* Mg3Ni2Sn2 (R-3m): r2SCAN (remark: metallic, and in good metals electrons carry most of the heat) bulk over shear modulus 2.60, longitudinal sound speed 4.51 km/s, transverse sound speed 2.28 km/s, mean sound speed 2.55 km/s, Debye temperature 291 K, minimum lattice thermal conductivity 0.74 W/(m K)